Computed values

Within HISS, the N_O defect in melt-quenched amorphous InGaZnO4 (quench rate: 270 K/ps) (O site with initial bond lengths O–Ga = 1.87 and 1.92 Å, O–In = 2.18 Å, O–Zn = 2.22 Å) (remark: a learned potential made the glass; not checked against measurements, and a related check on crystals missed; a single hole may be bound too weakly; one site in one model; may include the glass's own relaxation; includes a lasting rearrangement of the glass) is found to have a (0/+1) level's depth below the conduction band minimum of 1.18 eV.